First-principles data

Crystal  Symmetry  Method  Result
K2MgSnS4  I-4  r2SCAN+rVV10  mean Bader charge on potassium atoms 0.83 e; mean Bader charge on magnesium atoms 1.67 e; mean Bader charge on tin atoms 1.60 e; mean Bader charge on sulfur atoms -1.23 e
ScRhAu2  I-4m2  r2SCAN  mean Bader charge on scandium atoms 1.68 e; mean Bader charge on rhodium atoms -0.45 e; mean Bader charge on gold atoms -0.61 e
Ti2FeIrSb2  R3m  r2SCAN  mean Bader charge on titanium atoms 1.39 e; mean Bader charge on iron atoms -0.62 e; mean Bader charge on iridium atoms -1.64 e; mean Bader charge on antimony atoms -0.26 e
K2YCrSe4  P2/m  r2SCAN+rVV10  mean Bader charge on potassium atoms 0.79 e; mean Bader charge on yttrium atoms 1.95 e; mean Bader charge on chromium atoms 1.31 e; mean Bader charge on selenium atoms -1.21 e
TlNiPu2S4  Cmcm  r2SCAN  mean Bader charge on thallium atoms 0.66 e; mean Bader charge on nickel atoms 0.46 e; mean Bader charge on plutonium atoms 1.76 e; mean Bader charge on sulfur atoms -1.16 e
C18H8Cl2CuI2N2O2  P2_1/c  r2SCAN+rVV10  mean Bader charge on nitrogen atoms -1.33 e; mean Bader charge on hydrogen atoms 0.09 e; mean Bader charge on copper atoms 1.13 e; mean Bader charge on carbon atoms 0.19 e; mean Bader charge on oxygen atoms -1.19 e; mean Bader charge on iodine atoms 0.14 e
ZrTi5Fe6  Cmmm  r2SCAN  mean Bader charge on zirconium atoms 1.30 e; mean Bader charge on titanium atoms 1.31 e; mean Bader charge on iron atoms -1.31 e
C13H12O2S2  P-1  r2SCAN+rVV10  mean Bader charge on carbon atoms -0.09 e; mean Bader charge on hydrogen atoms 0.09 e; mean Bader charge on oxygen atoms -1.33 e; mean Bader charge on sulfur atoms 1.36 e
BaPd2Al3  Cmcm  r2SCAN  mean Bader charge on barium atoms 1.12 e; mean Bader charge on palladium atoms -2.19 e; mean Bader charge on aluminum atoms 1.09 e
HfFe2P2  I4/mmm  r2SCAN  mean Bader charge on hafnium atoms 1.81 e; mean Bader charge on iron atoms -0.02 e; mean Bader charge on phosphorus atoms -0.88 e
SrAgSCl  R-3m  r2SCAN+rVV10  mean Bader charge on silver atoms 0.35 e; mean Bader charge on strontium atoms 1.57 e; mean Bader charge on sulfur atoms -1.11 e; mean Bader charge on chlorine atoms -0.81 e
CsKCa2Bi2  P4mm  r2SCAN+rVV10  mean Bader charge on cesium atoms 0.66 e; mean Bader charge on potassium atoms 0.77 e; mean Bader charge on calcium atoms 1.35 e; mean Bader charge on bismuth atoms -2.07 e
LaCo9Ga4  I4/mcm  r2SCAN  mean Bader charge on lanthanum atoms 1.58 e; mean Bader charge on cobalt atoms -0.18 e; mean Bader charge on gallium atoms 0.02 e
BiIn4Te3  I4/mmm  r2SCAN+rVV10  mean Bader charge on bismuth atoms -0.36 e; mean Bader charge on indium atoms 0.61 e; mean Bader charge on tellurium atoms -0.69 e
Ba2CaOsN4  Pmmn  r2SCAN  mean Bader charge on barium atoms 1.35 e; mean Bader charge on calcium atoms 1.44 e; mean Bader charge on osmium atoms 1.59 e; mean Bader charge on nitrogen atoms -1.43 e
Ti8C2N  C2/m  r2SCAN  mean Bader charge on titanium atoms 0.82 e; mean Bader charge on carbon atoms -2.23 e; mean Bader charge on nitrogen atoms -2.07 e
TlSrCuCl4  P21/m  r2SCAN+rVV10  mean Bader charge on thallium atoms 0.77 e; mean Bader charge on strontium atoms 1.62 e; mean Bader charge on copper atoms 0.60 e; mean Bader charge on chlorine atoms -0.75 e
MgCoAl4  Pmma  r2SCAN  mean Bader charge on magnesium atoms 1.56 e; mean Bader charge on cobalt atoms -4.82 e; mean Bader charge on aluminum atoms 0.82 e
TiPtAl  P6_3/mmc  r2SCAN  mean Bader charge on titanium atoms 1.34 e; mean Bader charge on platinum atoms -3.09 e; mean Bader charge on aluminum atoms 1.75 e
Ca2Ir12P7  P-3  r2SCAN  mean Bader charge on calcium atoms 1.40 e; mean Bader charge on iridium atoms -0.28 e; mean Bader charge on phosphorus atoms 0.08 e
ScTi2SnN  P4/mmm  r2SCAN  mean Bader charge on scandium atoms 1.45 e; mean Bader charge on titanium atoms 1.18 e; mean Bader charge on tin atoms -1.79 e; mean Bader charge on nitrogen atoms -2.02 e
FrMnP  P4/nmm  r2SCAN+rVV10  mean Bader charge on francium atoms 0.66 e; mean Bader charge on manganese atoms 0.87 e; mean Bader charge on phosphorus atoms -1.53 e
EuSn2I6  R-3m  r2SCAN+rVV10  mean Bader charge on europium atoms 1.45 e; mean Bader charge on tin atoms 0.97 e; mean Bader charge on iodine atoms -0.57 e
C5H10N2O2  P2_1/c  r2SCAN+rVV10  mean Bader charge on carbon atoms 0.62 e; mean Bader charge on hydrogen atoms 0.22 e; mean Bader charge on oxygen atoms -1.27 e; mean Bader charge on nitrogen atoms -1.36 e